| formula | symmetry | case | method | remark | result |
|---|---|---|---|---|---|
| monoclinic hafnium oxide | - | Cd on the Hf site (CdHf), charge -1, spin 1/2, about C1 symmetry, nucleus: O with 3 Hf at 2.07 to 2.15 Å, 2.39 Å from the atom with the most spin | PBEsol on HSE06 geometries | this charge is never the stable one | ¹⁷O Fermi contact term -20.6 MHz; A_dip(¹⁷O) (A∥ = A_iso + 2A_dip) -33.2 MHz; eQV_zz/h at the ¹⁷O nucleus -2.94 MHz; Voronoi spin population of the atom 0.213 electrons |
| tellurium-doped InSb (F-43m) with a dopant concentration of 9.0×10²⁰ atoms/cm³ (6.25% of the antimony replaced) | - | periodic array of neutral dopants, at the undoped r2SCAN+rVV10 lattice, no spin-orbit coupling | HSE06 on r²SCAN geometries | not checked against measurements | number of conduction electrons per impurity atom 1; calculated host E_g without dopants 0.315 eV |
| gaseous PO2H | - | name: hydridodioxophosphorus | binary-encounter-Bethe (BEB) theory on G0W0 levels//ωB97X-D3(BJ) | this method missed its lab check | maximum total electron-impact ionization cross section 6.01 Å² |
| amorphous In-Ga-Zn oxide (In:Ga:Zn = 1:3:2) | - | O atom (bonded to 1 In and 2 Ga; 3.80 Å from the defect) at interstitial H (charge +1; as a hydroxyl; nearest metals Zn at 2.3 Å, Ga at 2.3 Å, Zn at 2.8 Å, Ga at 2.9 Å and Ga at 3.0 Å) | HSE06 on r²SCAN geometries | such values missed their lab check; a learned potential made the glass; includes a lasting rearrangement of the glass | ¹⁷O QCC (C_Q) 5.35 MHz |
| cubic Ni (nickel) | Fm-3m | in shear on (001) along [110], other stresses relaxed | GGA-PBEsol | not checked against measurements; approximate; only a few wavevectors were tested | true stress at the onset of the first instability (elastic) 16.5 GPa; engineering shear strain γ at first instability 14.1 % |
| alpha-gallium nitride | - | Mn on the Ga site neighboring O on the N site (MnGa–ON), charge 0, spin 5/2, about Cs symmetry, nucleus: Ga with 4 N at 1.90 to 1.96 Å, 3.2 Å from the atom with the most spin | DD-PBE0 on HSE06 geometries | - | ⁶⁹Ga quadrupole coupling constant -11.2 MHz; Voronoi spin population of the atom 0.009 electrons |
| first TS of the aqueous Si(OH)3-OSi(OH)3 + H3PO4 reaction (Si-O bond breaking, cluster model of SiO2) | - | 1 further explicit water, etchant at 1 mol/L, associative path; at this point: Si-O forms and H transfer | ωB97M-V/SMD//B3LYP-D4 | - | Si–O(leaving group) Wiberg bond index 0.68; q_IAO(central Si) 1.91 e; IAO charge on the leaving O -1.02 e; Si-O Wiberg bond order (forming bond) 0.26 |
| o-Hf0.5Zr0.5O2 layer with a TiN(111) electrode on each side | - | added F atom (bonded to 1 Zr at 2.16 Å and 3 Ti at 2.20 to 2.24 Å; 1.1 Å outside the electrode's outer plane that the polarization points towards) at interstitial F (1.1 Å outside the electrode's outer plane that the polarization points towards) in a stack | PBEsol ΔSCF on r²SCAN geometries | atoms' shifts narrowly missed their lab check; one small model of the interface; the stack's own moments are left out; the oxide's binding energies are probably too high | Fermi-level-referenced F 1s binding energy (calibrated with one measured line) 686.80 eV |
| interstitial carbon near the interfaces of SiO2 with the two polar faces of 4H-SiC (model 3) | - | 0.9 Å into the amorphous SiO2 from interface 1, the Si face, (0001), of 4H-SiC against SiO2, bonded to 1 C + 1 H at charge +2, bonded to 1 C + 1 H + 1 Si at charge -2 | HSE | one site in one model; the defect moves or rebonds away from this site | net magnetic moment (spin only) in charge state 0 0.00 Bohr magnetons; distance from the C atom to its nearest bonded neighbour, C, charge state 0 1.230 Å; q_IAO(C), charge state 0 -0.33 e |
| trigonal V2N (divanadium nitride) | P-31m | interstitial B (B_i), another low site, B next to 6 V and 2 N, 1.96 Å from the nearest ideal V site | r²SCAN+rVV10 on rescaled r²SCAN geometries | not checked against measurements; the lowest interstitial has a host atom off its site, which may take a high barrier to reach | energy relative to the most stable r2SCAN site (B with 6 V and 1 N neighbors, host N displaced off the lattice sites) excluding zero-point energy 0.14 eV |
| Ta2N | P-3m1 | free-standing 1.24 nm thick (10-10) film, 14 atomic layers, both faces Ta-terminated and cut 0.89 Å above the next Ta layer | r²SCAN | this method missed its lab check on elements' work functions; magnetic here, unlike the bulk, perhaps spuriously | work function 4.23 eV |
| the reaction Ru(chd)(CO)3* → Ru(CO)3* + chd* on Al-terminated RuAl(100) precovered with 1.2 chd per nm² | - | 1.61 nm² cell, chd: 1,3-cyclohexadiene | harmonic transition-state theory on r²SCAN+rVV10//rev-vdW-DF2 | the same calculation in rev-vdW-DF2 missed its lab check on clean surfaces' barriers; a lower path may have been missed; any barrier to entering the layer is left out; DFT didn't follow the whole path; may be too fast, as any rise to the separated fragments isn't counted | base-10 logarithm of the reaction probability per incident gas molecule at 300 °C, if not blocked by the layer -0.8 |